DFT results

crystal  space group  system  theory  result
ordered Ge0.25Si0.75  C2/m  at 1 GPa  Tersoff (force field)  lowest ω_opt(Γ) (< 0 if imaginary) 142.4 1/cm
Li2PtH4  I4/mmm  -  GW (G₀W₀@PBE)  calculated E_g (direct) 3.525 eV
α-germanium monotelluride  R3m  -  HSEsol  calculated E_g (direct) 0.649 eV
Pt6GeSi2  P-62m  (0001)-plane biaxial strain: +1%  DFT-PBE  calculated energy band gap 0.00 eV
As2Se3  C2/m  -  r2SCAN+D3(BJ)  lowest ω_opt(Γ) (< 0 if imaginary) 44.84 1/cm
HgBe2STe2  P3m1  -  PET-OMat-S (machine-learned potential)  ΔH_f -0.28 eV atom⁻¹
Mg6GeZnSe8  C2/m  -  DFT (LDA)  conduction-band effective mass 0.24 m_e
BaAg2SnSe4  I222  uniaxially strained by +3% along [001]  DFT-PBE  elastic strain energy 1.758 meV per atom; uniaxial normal stress (compression negative) 0.641 GPa